Computed values

crystal & symmetry & method & CBM effective mass [m_0] \\
\hline
silver zinc phosphate (AgZnPO4) & I-4 & PBEsol & 0.41 \\